Computed values

Formula  Space group  Functional  Bulk modulus B0 [GPa]
ZnBe4O5  Cmc21, No. 36  r²SCAN  206
Bi2NbO4Cl3  P21/m  r2SCAN+rVV10  46